Calculated properties

r²SCAN run on orthorhombic CaRh2O4 [Pnma] finished: formation energy from the elements = -1.66 eV/atom
r²SCAN+rVV10 run on monoclinic InSeS [P21/c] finished: formation energy from the elements = -0.52 eV/atom
r²SCAN run on Zr3P [I-4] finished: formation energy from the elements = -0.92 eV/atom
r²SCAN run on Hf2ZrO3 [P-62m] finished: formation energy from the elements = -2.84 eV/atom
r²SCAN run on trigonal Zn2Mn3Cr3VSbS8 [P31m] finished: formation energy from the elements = -0.79 eV/atom
r²SCAN run on V5B6 [Amm2] finished: formation energy from the elements = -0.89 eV/atom
r²SCAN run on triclinic Ta2N3F [P-1] finished: formation energy from the elements = -1.69 eV/atom
r²SCAN run on cubic MnV3N4 [Pm-3m] finished: formation energy from the elements = -1.05 eV/atom